Simulation summary

CdCl2·H2O in C2/m, No. 12, (001) facet
functional: HSE06, as a correction to r²SCAN+rVV10
remark: about 1.2 eV less on a face of like energy
HSE06 ionisation potential (IP): 8.85 eV
electron affinity χ of the lowest-energy surface calculated with HSE06: 7.32 eV

BaSi2O2N2 in Pbcn, No. 60, (001) facet
functional: HSE06, with the vacuum from r²SCAN
HSE06 ionisation potential (IP): 5.43 eV
electron affinity χ calculated with HSE06: 0.99 eV

WMoO6 in Pmn2_1, No. 31, (010) facet
functional: HSE06, with the vacuum from r²SCAN+rVV10
HSE06 ionisation potential (IP): 9.21 eV
electron affinity χ calculated with HSE06: 6.56 eV

K2CuP in Cmcm, No. 63, (100) facet
functional: HSE06, as a correction to r²SCAN+rVV10
HSE06 ionisation potential (IP): 1.76 eV
electron affinity χ of the lowest-energy surface calculated with HSE06: -0.12 eV

TiSb(PO4)3 in R-3, (0001) surface
functional: HSE06, as a correction to r²SCAN+U+rVV10
remark: about 1.1 eV more on a face of like energy
HSE06 ionisation potential (IP): 9.39 eV
electron affinity χ of the lowest-energy surface calculated with HSE06: 4.47 eV

GeSi19C20 in Pm, (010) surface, against: TiO2
functional: HSE06, as a correction to r²SCAN+rVV10
HSE06 ionisation potential (IP): 6.17 eV
electron affinity χ calculated with HSE06: 3.11 eV

Pb4O3Br2 in Pbam, No. 55, (100) facet, against: water
functional: HSE06, as a correction to r²SCAN+rVV10
HSE06 ionisation potential (IP): 6.12 eV
electron affinity χ calculated with HSE06: 3.56 eV

Mg3Si4O10(O2) in P-1, No. 2, (001) facet
functional: HSE06, as a correction to r²SCAN+rVV10
HSE06 ionisation potential (IP): 8.82 eV
electron affinity χ of the lowest-energy surface calculated with HSE06: 3.18 eV

RbGaAl2As2Te2 in I-4m2, No. 119, (001) facet
functional: HSE06, as a correction to r²SCAN+rVV10
HSE06 ionisation potential (IP): 1.54 eV
electron affinity χ of the lowest-energy surface calculated with HSE06: -0.22 eV

Ga2Al2Ge4TeSe3 in R3m, (0001) surface, against: TiO2
functional: HSE06, as a correction to r²SCAN+rVV10
remark: from the mean of two unlike faces
HSE06 ionisation potential (IP): 5.03 eV
electron affinity χ calculated with HSE06: 3.85 eV

willemite-type zinc orthogermanate, (21-31) facet
functional: HSE06, as a correction to r²SCAN+rVV10
remark: about 0.3 eV more on a face of like energy
HSE06 ionisation potential (IP): 8.29 eV
electron affinity χ of the lowest-energy surface calculated with HSE06: 4.19 eV

Cd5(SH)S4Cl in Pmn2_1, No. 31, (010) facet, against: Si
functional: HSE06, as a correction to r²SCAN+rVV10
HSE06 ionisation potential (IP): 8.13 eV
electron affinity χ calculated with HSE06: 5.71 eV

CuCd(OH)Cl2 in P-3m1, (0001) surface
functional: HSE06, as a correction to r²SCAN+rVV10
HSE06 ionisation potential (IP): 8.88 eV
electron affinity χ of the lowest-energy surface calculated with HSE06: 7.30 eV

BiHgF8 in P-1, No. 2, (011) facet
functional: HSE06, as a correction to r²SCAN+rVV10
remark: a learned potential puts a cut that couldn't be used 0.08 J/m² lower
HSE06 ionisation potential (IP): 10.70 eV
electron affinity χ of the lowest-energy surface calculated with HSE06: 7.71 eV

CsCuWS4 in I-4, (100) surface, against: water
functional: HSE06, as a correction to r²SCAN+rVV10
HSE06 ionisation potential (IP): 6.20 eV
electron affinity χ calculated with HSE06: 3.54 eV

CsMo2O4F5 in C2/c, (110) surface
functional: HSE06, as a correction to r²SCAN+rVV10
HSE06 ionisation potential (IP): 8.76 eV
electron affinity χ of the lowest-energy surface calculated with HSE06: 3.88 eV